Calculated properties

1. CNNbTa (P3m1), uniaxially strained by +1% along [1$\bar{1}$00]: DFT-PBE mean strain normal to the load axis -0.218 %
2. Mg2ZnO3 (P-3m1): PBE+D3(BJ) electron band mass 0.30 m0
3. CdMgO$_{4}$Zn$_{2}$ (P3m1), ordering with P3m1 symmetry, 40% of pairs unlike: MACE-MPA-0 (machine-learned potential) volume per atom 13 Å³/atom
4. magnesium monoxide (MgO), isolated sheet: HSE03 electron affinity (EA) 1.8 eV